Computed values

zirconium(II) iodide (space group P6<sub>3</sub>/mmc, #194) was studied in r²SCAN+D4, where its incompressibility equals 26 GPa.

Sc<sub>2</sub>OsB<sub>2</sub> (space group Cmmm, #65) was studied in r2SCAN, where its incompressibility equals 183 GPa.

Within r²SCAN+rVV10, Ag<sub>2</sub>HgSiTe<sub>4</sub> (space group I-42m, #121) is found to have an incompressibility of 48 GPa.

TiSrLi$_{2}$S$_{4}$ (space group I$\bar{4}$2m, tetragonal) was studied in r2SCAN, where its incompressibility equals 43 GPa.

Sr2BiScO6 (space group P21/c) was studied in r2SCAN, where its incompressibility equals 141 GPa.

LiCdGa3As4 (space group P-43m) was studied in r²SCAN+rVV10, where its incompressibility equals 65 GPa.

CuBS2 (space group Pna21) was studied in r2SCAN, where its incompressibility equals 121 GPa.

Within r²SCAN+U, CsTlNi2Mo3O12 (space group P213) is found to have an incompressibility of 47 GPa.